Formula	System	Functional	Remark	Result
amorphous indium zinc oxide with an atomic In:Zn ratio of 2:1	O atom (bonded to 2 In and 1 Zn at 1.90 to 2.12 Å), defect-free, melt-quenched sample 2	r2SCAN	such values missed their lab check; a learned potential made the glass	¹⁷O QCC (C_Q) 2.63 MHz; electric-field-gradient (EFG) asymmetry η 0.24
amorphous InGaZnO4 (cooled at 3 K/ps)	O atom (bonded to 2 In, 1 Ga and 1 Zn; to 2 In and 1 Ga without the defect; 3.02 Å from the defect) at interstitial H (charge -1; as a hydroxyl; nearest metals Zn at 2.4 Å, Ga at 2.5 Å, In at 2.6 Å, In at 2.7 Å and Zn at 3.0 Å)	r2SCAN	such values missed their lab check; a learned potential made the glass; it may ionize in a larger cell; metals trap two of the electrons, and in HSE06 such forms are almost never as stable as charge +1; includes a lasting rearrangement of the glass; the sign means little, as η is near 1	¹⁷O QCC (C_Q) 2.20 MHz; electric-field-gradient (EFG) asymmetry η 0.96
amorphous In-Ga-Zn oxide (In:Ga:Zn = 5:1:6)	O atom (bonded to 2 In, 1 Ga and 1 Zn; 3.99 Å from the defect) at interstitial H (charge -1; as H on metal; nearest metals In at 2.1 Å, In at 2.2 Å, In at 2.2 Å, In at 2.9 Å and Zn at 2.9 Å)	HSE06 on r2SCAN geometries	such values missed their lab check; a learned potential made the glass; usually not the lowest form at this charge	¹⁷O QCC (C_Q) -2.60 MHz
amorphous indium gallium oxide with an atomic In:Ga ratio of 1:5	O atom (bonded to 3 Ga; 2.31 Å from the defect) at interstitial H (charge -1; as a hydroxyl; nearest metals Ga at 2.4 Å, Ga at 2.7 Å, In at 2.7 Å, Ga at 2.9 Å and Ga at 3.6 Å)	LAK on r2SCAN geometries	such values missed their lab check; a learned potential made the glass; metals trap two of the electrons, and in HSE06 such forms are almost never as stable as charge +1; includes a lasting rearrangement of the glass	¹⁷O QCC (C_Q) -4.36 MHz
amorphous indium gallium oxide with an atomic In:Ga ratio of 2:1	O atom (bonded to 2 In and 1 Ga; to 2 In and 2 Ga without the defect; 2.52 Å from the defect) at interstitial H (charge -1; as a hydroxyl; nearest metals Ga at 2.3 Å, In at 2.6 Å, Ga at 2.7 Å, In at 3.0 Å and Ga at 3.5 Å)	LAK on r2SCAN geometries	such values missed their lab check; a learned potential made the glass; it may ionize in a larger cell; metals trap two of the electrons, and in HSE06 such forms are almost never as stable as charge +1; includes a lasting rearrangement of the glass	¹⁷O QCC (C_Q) 4.83 MHz
amorphous indium gallium zinc oxide with an atomic ratio of In:Ga:Zn = 10:1:1	O atom (bonded to 3 In; 3.94 Å from the defect) at interstitial H (charge +1; as a hydroxyl; nearest metals Zn at 2.2 Å, In at 2.5 Å, In at 2.6 Å, In at 2.7 Å and In at 2.9 Å)	HSE06 on r2SCAN geometries	such values missed their lab check; a learned potential made the glass	¹⁷O QCC (C_Q) -3.07 MHz
amorphous indium zinc oxide with an atomic In:Zn ratio of 1:3	O atom (bonded to 4 Zn; 2.62 Å from the defect) at interstitial H (charge -1; as H on metal; nearest metals Zn at 1.8 Å, Zn at 1.9 Å, In at 2.1 Å, Zn at 2.9 Å and Zn at 3.0 Å)	HSE06 on r2SCAN geometries	such values missed their lab check; a learned potential made the glass; usually not the lowest form at this charge	¹⁷O QCC (C_Q) 4.62 MHz
amorphous gallium zinc oxide with an atomic Ga:Zn ratio of 1:1	O atom (bonded to 4 Zn at 1.92 to 2.04 Å), defect-free, melt-quenched sample 2	r2SCAN with semicore states	such values missed their lab check; a learned potential made the glass	¹⁷O QCC (C_Q) 3.07 MHz
Ga2O3 (amorphous)	O atom (bonded to 3 Ga; 3.27 Å from the defect) at an O vacancy (charge 0; the missing O was bonded to 3 Ga; nearest metals Ga at 1.5 Å, Ga at 1.6 Å, Ga at 2.2 Å, Ga at 3.4 Å and Ga at 3.5 Å)	r2SCAN	such values missed their lab check; a learned potential made the glass	¹⁷O QCC (C_Q) 4.76 MHz; electric-field-gradient (EFG) asymmetry η 0.53
amorphous indium gallium zinc oxide with an atomic ratio of In:Ga:Zn = 4:2:3	O atom (bonded to 3 In; 3.33 Å from the defect) at interstitial H (charge +1; as a hydroxyl; nearest metals Zn at 2.4 Å, Zn at 2.5 Å, Zn at 2.6 Å, In at 2.8 Å and In at 3.6 Å)	HSE06 on r2SCAN geometries	such values missed their lab check; a learned potential made the glass; includes a lasting rearrangement of the glass	¹⁷O QCC (C_Q) 4.43 MHz
amorphous indium gallium zinc oxide with an atomic ratio of In:Ga:Zn = 1:1:4	O atom (bonded to 1 In, 1 Ga and 2 Zn; 3.28 Å from the defect) at an O vacancy (charge 0; the missing O was bonded to 1 In, 1 Ga and 1 Zn; nearest metals Ga at 1.4 Å, Zn at 1.5 Å, In at 2.8 Å, Ga at 3.3 Å and Zn at 3.5 Å)	LAK on r2SCAN geometries	such values missed their lab check; a learned potential made the glass	¹⁷O QCC (C_Q) -3.49 MHz
amorphous indium zinc oxide with an atomic In:Zn ratio of 1:5	O atom (bonded to 4 Zn; 3.74 Å from the defect) at interstitial H (charge -1; as a hydroxyl; nearest metals Zn at 2.3 Å, Zn at 2.3 Å, In at 2.5 Å, Zn at 2.6 Å and Zn at 2.6 Å)	r2SCAN	such values missed their lab check; a learned potential made the glass; it may ionize in a larger cell; metals trap two of the electrons, and in HSE06 such forms are almost never as stable as charge +1; includes a lasting rearrangement of the glass	¹⁷O QCC (C_Q) -2.33 MHz; electric-field-gradient (EFG) asymmetry η 0.19
amorphous indium gallium zinc oxide with an atomic ratio of In:Ga:Zn = 1:1:2	O atom (bonded to 2 In and 2 Zn; 3.13 Å from the defect) at an O vacancy holding one H (charge -1; as H on metal; the missing O was bonded to 3 In and 1 Zn; nearest metals Zn at 1.9 Å, In at 2.2 Å, In at 2.6 Å, In at 3.1 Å and Zn at 3.7 Å)	r2SCAN	such values missed their lab check; a learned potential made the glass; metals trap two of the electrons, and in HSE06 such forms are almost never as stable as charge +1; includes a lasting rearrangement of the glass	¹⁷O QCC (C_Q) -2.25 MHz; electric-field-gradient (EFG) asymmetry η 0.68
amorphous indium gallium zinc oxide with an atomic ratio of In:Ga:Zn = 3:1:2	O atom (bonded to 3 In and 1 Zn; 3.41 Å from the defect) at interstitial H (charge +1; as a hydroxyl; nearest metals In at 2.6 Å, In at 2.6 Å, In at 2.7 Å, In at 3.1 Å and In at 3.3 Å)	HSE06 on r2SCAN geometries	such values missed their lab check; a learned potential made the glass	¹⁷O QCC (C_Q) 4.29 MHz
amorphous indium gallium zinc oxide with an atomic ratio of In:Ga:Zn = 1:3:6	O atom (neighbours Ga at 1.83 Å (which has 4 O), Zn at 2.05 Å (4 O), Zn at 2.20 Å (4 O), In at 2.24 Å (5 O); 3.28 Å from the defect) at an O vacancy (charge +2; the missing O was bonded to 1 Ga and 3 Zn; nearest metals Zn at 2.1 Å, Zn at 2.4 Å, Ga at 2.5 Å, Ga at 2.9 Å and Zn at 3.2 Å)	r2SCAN	such values missed their lab check; a learned potential made the glass; the structure isn't a minimum in HSE06; includes a lasting rearrangement of the glass	¹⁷O QCC (C_Q) -2.50 MHz; electric-field-gradient (EFG) asymmetry η 0.76
In2O3 (amorphous)	O atom (bonded to 4 In; 3.69 Å from the defect) at interstitial H (charge +1; as a hydroxyl; nearest metals In at 2.6 Å, In at 2.6 Å, In at 2.6 Å, In at 3.1 Å and In at 3.5 Å)	r2SCAN	such values missed their lab check; a learned potential made the glass	¹⁷O QCC (C_Q) -2.80 MHz; electric-field-gradient (EFG) asymmetry η 0.33